Computed values

- SiH2-Si + OH⁻ reaction in water (Si–Si cleavage, (100)-like edge of the H-capped Si10 cage), explicit solvation by 3 further H2O, 1 mol dm⁻³ etchant, by an associative mechanism: LC-ωPBE-D3(BJ)/SMD//B3LYP-D4 (remark: this method missed its lab check) largest free energy barrier at 25 °C measured from the reactants or any preceding minimum 67.5 kJ mol⁻¹, log10(k_Eyring/s⁻¹) per bond at 25 °C with 1 mol/L etchant 1.0
- aqueous half-reaction [AsO(OH)3] + 2 H⁺ + 2 e⁻ ⇌ [As(OH)3] + H2O: PBE0-D3(BJ)/SMD//B3LYP-D4 with no outer waters (remark: the same calculation in ωB97M-V/SMD missed its lab check; the method's mean absolute error on like measurements is 0.38 V) E°_red (vs. SHE) 0.62 V
- surface reaction SiHF2* → SiHF* + F* on the Si-terminated MnP-type RhSi(011) surface (axes b < a < c): rev-vdW-DF2 TS F···Si distance (bond cleavage) 1.98 angstrom, rigid-slab imaginary frequency at the first-order saddle point, given as a positive number 88 cm^-1, Bader charge on the adsorbate in the transition state (net) -0.20 e, ZPE correction to the forward barrier -0.02 eV
- bare Mo(110), reaction MoO2Cl2 → MoO2Cl* + Cl* at a full inhibitor layer of butanoic acid (bound by nPrCOOH → C4H7O* + O* + ½ H2; 3.9 per nm²), 1.54 nm² cell: rev-vdW-DF2//r2SCAN+rVV10 (remark: not checked against measurements; a lower path may exist; the inhibitors move aside, over an unknown barrier; the top may be a constrained point on the way into the layer) transition-state energy referenced to the reactants at infinite separation -0.27 eV
- C1 Nb1 (space group #225), Co incorporated on the C sublattice (CoC), chemical-potential range limited by precipitation of the pure elements or by vacancies forming spontaneously, without other compounds as competing phases: optB86b-vdW on r2SCAN geometries (remark: not checked against measurements) solution energy of Co under Nb-rich conditions, relative to bulk Co 2.30 eV, solution energy of Co under C-rich conditions, relative to bulk Co 2.42 eV
- gas-phase reaction SiH3(SMe) → SiH3 + SMe: ωB97M-V//PBE0-D3(BJ) (remark: not checked against measurements) reaction enthalpy for bond cleavage at 298 K 353.1 kJ mol⁻¹, reaction Gibbs energy, ΔrG, at T = 298 K and p = 1 bar 308 kJ mol⁻¹, reaction Gibbs energy, ΔrG, at T = 500 K and p = 1 bar 277 kJ mol⁻¹, reaction Gibbs energy, ΔrG, at T = 700 K and p = 1 bar 246 kJ mol⁻¹
- W at the fcc Rh Σ5 (210)[001] symmetric tilt GB, replacing rhodium 1.2 Å from the grain-boundary plane, one solute atom for every 0.81 nm²: r2SCAN (remark: this method missed its lab check) segregation energy from substitutional solution in bulk rhodium (negative when the solute is bound) -0.03 eV
- CH3CH2OH(ads) on Ir(111): rev-vdW-DF2 (remark: this method missed its lab check) binding energy to the surface (negative if bound) -0.79 eV, formation energy referenced to gas-phase CH4, H2O and H2 0.88 eV